Calculated properties

BaNi3As2 [C2/m] by r2SCAN → optical absorption per unit volume of a small spherical particle in water between 400 and 700 nm 24 μm²/μm³, optical absorption per unit volume of a small spherical particle in water between 700 and 1350 nm 8.7 μm²/μm³
Sr$_3$Mg$_8$Zn$_3$ [Immm] by r2SCAN → lightness in the CIE L*a*b* color space 89, colour parameter a* -1, b* 4, CIE 1976 a,b chroma 4
Nd$_2$AuP$_2$O [C2/m] by r2SCAN → ρ 7.72 g cm⁻³
Sr$_2$AlWO$_6$ [I4/mmm] by HSE06 → largest sphere-integrated W moment magnitude 0.40 Bohr magnetons
BaSrCuAl [R3m] by r2SCAN+rVV10 → optical absorption per unit volume of a small spherical particle in water between 400 and 700 nm 53 μm²/μm³, optical absorption per unit volume of a small spherical particle in water between 700 and 1350 nm 5.8 μm²/μm³
Cu$_2$InAlSe$_2$S$_2$ [P1] by r2SCAN → electron m* at 18° relative to the a–b plane normal 0.19 m₀, electron effective mass perpendicular to that direction 0.16 m₀
La5Co [C2/m] by r2SCAN → maximum spin moment within an atomic sphere 0.20 Bohr magnetons
NiSi$_{64}$ [R$\bar{3}$m] by r2SCAN → V/N 19.9 Å³/atom
La$_3$Ag$_4$Si$_4$ [Immm] by r2SCAN → mean La Bader volume 22.0 Å^3, mean Ag Bader volume 20.3 Å^3, mean Si Bader volume 22.3 Å^3
Y5Ge2B8 [P4/mbm] by r2SCAN → mean Y Bader volume 14.8 Å^3, mean Ge Bader volume 28.6 Å^3, mean B Bader volume 10.4 Å^3
C$_{13}$H$_{10}$ClNO [P$\bar{1}$] by r2SCAN+rVV10 → modulus of rigidity (G) 7.7 GPa, E-modulus 19.5 GPa, Poisson ratio (ν) 0.26, ρ 1.53 g cm⁻³, hydrostatic bulk modulus 12.7 GPa, universal elastic anisotropy index 2.5
CuInSb$_2$Se$_5$ [Cmc2$_1$] by r2SCAN+rVV10 → enthalpy of formation -0.34 eV per atom
FrRa2Co2F9 [R3m] by r2SCAN+U → mean Bader effective charge Q$_B$ of Fr 0.94 e, mean Bader effective charge Q$_B$ of Ra 1.77 e, mean Bader effective charge Q$_B$ of Co 1.52 e, mean Bader effective charge Q$_B$ of F -0.84 e
Ba2Pd4Al3 [Cmce] by r2SCAN → Drude plasma energy ħΩ_p 3.07 eV, rms Fermi velocity ⟨v_F²⟩^(1/2) 4.11 ×10⁵ m/s, ρ$_0$ × λ 23.2 ×10⁻¹⁶ Ω m², smallest principal plasma frequency 2.59 eV, ω$_p$,max 3.45 eV, ρ × λ (best axis) 19.0 ×10⁻¹⁶ Ω m²
Ca$_5$Ga$_2$Sb$_6$ [Pbam] by r2SCAN+rVV10 → conduction-band effective mass along c 0.15 m₀, electron effective mass along the b axis 0.32 m₀, effective electron mass in the a direction 1.5 m₀
Fr$_2$LiPd$_3$F$_{12}$ [R$\bar{3}$m] by r2SCAN → Pd spin moment magnitude (with SOC) 0.54 Bohr magnetons, total spin magnetization with SOC 1.00 μB per formula unit
ScMgZr$_2$ [P4mm] by r2SCAN → bare Drude plasma energy 2.85 eV, unscreened plasma energy (minimum over polarisation directions) 1.92 eV, lowest plasmon excitation energy 14.50 eV, −ε$_1$/ε$_2$ at 633 nm 0.31, solar-weighted absorptance of an optically thick sample 38 %, T$_{lum}$ (film thickness 10 nm) 26 %
KAsF$_6$ [R$\bar{3}$] by r2SCAN → energy spacing of the two uppermost valence bands 0.06 eV
Co2MnS4 [Fd-3m] by r2SCAN → maximum spin moment within an atomic sphere 3.90 Bohr magnetons
Y$_2$CoIr$_3$Ge$_4$ [P$\bar{4}$m2] by r2SCAN → number of 4d electrons per yttrium atom in filled states 2.0, centre of gravity of the occupied Y 4d states with respect to the Fermi energy -2.75 eV, number of 3d electrons per cobalt atom in filled states 7.9, centre of gravity of the occupied Co 3d states with respect to the Fermi energy -1.71 eV, number of 5d electrons per iridium atom in filled states 8.1, centre of gravity of the occupied Ir 5d states with respect to the Fermi energy -3.16 eV
BaCoZnP [P4/nmm] by r2SCAN+rVV10 → number of 5p electrons per barium atom in filled states 6.0, centre of gravity of the occupied Ba 5p states with respect to the Fermi energy -14.04 eV, number of 3d electrons per cobalt atom in filled states 8.0, centre of gravity of the occupied Co 3d states with respect to the Fermi energy -2.28 eV, number of 3d electrons per zinc atom in filled states 10, centre of gravity of the occupied Zn 3d states with respect to the Fermi energy -7.29 eV
Pd$_4$Pt$_4$Te [I4/mmm] by r2SCAN → number of 4d electrons per palladium atom in filled states 9.3, centre of gravity of the occupied Pd 4d states with respect to the Fermi energy -2.80 eV, number of 5d electrons per platinum atom in filled states 9.0, centre of gravity of the occupied Pt 5d states with respect to the Fermi energy -3.08 eV, number of 5s electrons per tellurium atom in filled states 1.8, centre of gravity of the occupied Te 5s states with respect to the Fermi energy -12.51 eV
C$_{32}$H$_{30}$Cl$_2$N$_6$Pd [C2] by r2SCAN+rVV10 shifted to the HSE06 gap → direct absorption onset at α = 1 μm⁻¹ 4.50 eV, calculated excess of the optical onset over the energy gap 0.09 eV, direct absorption onset at α = 10 μm⁻¹ 4.64 eV, direct optical absorption coefficient α at λ = 589 nm 0.00 per μm, ideal solar cell efficiency for a 0.5 μm thick absorber with direct absorption only 0.0 %
C$_5$H$_6$O$_6$U [P2$_1$/c] by r2SCAN+rVV10 → number of 6d electrons per uranium atom in filled states 1.7, band center ε_6d − E$_{VBM}$ of occupied U states -3.16 eV, number of 5f electrons per uranium atom in filled states 2.6, band center ε_5f − E$_{VBM}$ of occupied U states -1.25 eV, number of 1s electrons per hydrogen atom in filled states 0.7, band center ε_1s − E$_{VBM}$ of occupied H states -3.45 eV